DFT results

r2SCAN+U shifted to the HSE06 gap predicts that NaMnCl3 (R-3) has a refractive index for 589 nm light polarised normal to the c axis of 1.73 and a c-axis refractive index at 589 nm of 1.72.

r2SCAN+rVV10 shifted to the HSE06 gap gives tetragonal Bi2Eu2RbCs (P4mm, no. 99) a refractive index for 589 nm light polarised normal to the c axis of 2.60 and a c-axis refractive index at 589 nm of 2.63.